Computed values

PBEsol gives tetragonal TaSiGe<sub>2</sub> (P-4m2) a volume of 23.1 Å³/atom.
r2SCAN+D3(BJ) predicts that orthorhombic HBiSe<sub>2</sub>O<sub>6</sub> (Cmc2<sub>1</sub>) has a volume of 16.7 Å³/atom.
PET-OMAD-S (machine-learned potential) predicts that rhombohedral Sr<sub>2</sub>LaRh (R3m) has a volume of 39.0 Å³/atom.
r2SCAN gives Ba3SrPt4Te4 (C2/m) a volume of 28.6 Å³/atom.